| crystal | symmetry | case | expt. | functional | remark | computed band gap [eV] |
|---|---|---|---|---|---|---|
| CaIn₂TiO₆ | No. 146 | - | - | DFT-HSE06 | - | 4.31 |
| Sr₂AgAl | No. 225 | on the lattice of Sr2AgZn | - | DFT-HSE06 | - | 0.00 |
| TiPSe | No. 71 | - | - | optPBE-vdW | - | 0.00 |
| Eu₂Mg₂SiGe | No. 26 | - | - | TASK | - | 0.00 |
| GaAl₅P₆ | No. 156 | - | - | DFT-PBEsol | - | 1.39 |
| Sc2HfPt3 | Immm | - | - | HISS | - | 0.00 |
| Ca₂BN₂H | No. 166 | - | - | M06-SX | - | 4.54 |
| RbNaLiP | No. 160 | - | - | HSE12s | - | 0.58 |
| As2S3 | Pnma | - | As2S3 (amorphous): optical gap = 2.27 eV | evGW@r2SCAN | - | 1.93 |
| FrCs₃Cl₄ | No. 65 | - | - | DFT-HSE06 | - | 5.89 |
| CdZn₃Se₂Te₂ | No. 6 | -3.6% biaxial strain in the (010) plane, other dimensions held | - | DFT-HSE06 | - | 1.64 |
| Pb2Sb2O4BrCl | Amm2 | -1.6% uniaxial strain along [001] | - | DFT-HSE06 | - | 2.77 |
| Mg₂AuAl₃ | No. 166 | - | - | DFT-r2SCAN | - | 0.00 |
| SrAu4In | F-43m | - | - | HISS+SOC | - | 0.00 |
| discandium carbide (Sc₂C) | No. 166 | - | - | DFT-HSE06 | doubtful | 0.21 |
| RhZn₂In | No. 119 | - | - | HISS | - | 0.00 |
| Sr₂NiCuSb₂ | No. 187 | +2.4% biaxial strain in the (0001) plane | - | HISS+SOC | - | 0.00 |
| yttrium orthoaluminate (YAlO₃) | No. 74 | -3% uniaxial strain along [100], other dimensions held | - | DD-r2SCANH+SOC | - | 7.23 |
| Zn₂Al₃ | No. 166 | - | - | BLYP | - | 0.00 |
| TiPtSi | No. 216 | at 2 GPa | - | DD-r2SCANH | - | 1.42 |
| NbZr₂SiC₄ | No. 156 | - | - | DFT-HSE06 | - | 0.00 |
| Mn2Sn | P4/nmm | - | - | DFT-HSE06 | - | 0.00 |
| SrRh₂As₂ | No. 139 | +3.6% uniaxial strain along [001] | - | MS2 | - | 0.00 |
| LuAu₄In | No. 65 | - | - | DFT-HSE06 | - | 0.00 |